Calculated properties

KBa<sub>2</sub>NpS<sub>5</sub> (potassium barium neptunium sulfide) (Immm)
functional: r²SCAN+rVV10
hole mass (along a): 1.0 m_e
hole mass (along b): 14 m_e

Li4BeBr6 (Cc)
functional: r²SCAN+rVV10 shifted to the HSE06 gap
onset of direct absorption at 1 per μm: 6.17 eV
theoretical onset above band gap: 0.12 eV
onset of direct absorption at 10 per μm: 7.24 eV
direct absorption at 589 nm: 0.00 per μm
efficiency of an ideal solar cell 0.5 μm thick by direct absorption: 0.0 %

TlI<sub>2</sub>Br<sub>6</sub> (C2/c)
functional: r²SCAN+rVV10
energy of formation: -0.24 eV/atom

ScHf3Si4 (Pm)
functional: r²SCAN
permittivity at 633 nm (ε1): 2.0
permittivity at 633 nm (ε2): 19

CsK2SbI6 (R3), 121Sb Mössbauer spectrum
functional: r²SCAN+rVV10
isomer shift against InSb (Sb): -8.54 mm/s
quadrupole coupling (Sb): 0.18 mm/s
field gradient Vzz (Sb): -0.40 ×10²¹ V/m²
field gradient's asymmetry (Sb): 0.00

C<sub>12</sub>H<sub>10</sub>CuN<sub>2</sub>O<sub>6</sub> (Cc)
functional: r²SCAN+rVV10 shifted to the HSE06 gap
refractive index at 589 nm (nearly perpendicular to the bc plane): 1.63
refractive index at 589 nm (along b): 1.99
refractive index at 589 nm (at 9° from c): 2.02

SrH<sub>2</sub>Br<sub>4</sub> (I-42d)
functional: r²SCAN+rVV10 shifted to the HSE06 gap
refractive index at 589 nm (across c): 1.95
refractive index at 589 nm (along c): 1.75

Ca<sub>3</sub>Ga<sub>3</sub>SbSi<sub>2</sub>O<sub>14</sub> (P321)
functional: HSE06
theoretical least direct gap: 5.66 eV
theoretical band gap with spin-orbit coupling: 5.51 eV
theoretical least direct gap with spin-orbit coupling: 5.65 eV

C<sub>11</sub>H<sub>15</sub>Cl<sub>2</sub>NO<sub>2</sub> (P2<sub>1</sub>)
functional: r²SCAN+rVV10
bulk modulus: 12 GPa

ScMo<sub>6</sub>S<sub>8</sub> (scandium molybdenum sulfide) (P1)
functional: r²SCAN
energy of formation: -1.02 eV/atom

CsPbFe<sub>2</sub>Cl<sub>8</sub> (cesium lead iron chloride) (P-1)
functional: r²SCAN+U+rVV10
magnetisation: 0.28 T
spin polarisation at Fermi level: -100 %

NaZnP (sodium zinc phosphide) (P4/nmm)
functional: r²SCAN
mean electron mass: 0.28 m_e